DFT results

## Sr2AgO2At in R-3m
DFT (r2SCAN) results
magnetic moment: 0.00 Bohr magnetons per atom

## Pt2Mg2U in I4/mmm, no. 139
DFT (r2SCAN) results
remark: the magnetic order is undecided
magnetic moment: 0.52 Bohr magnetons per atom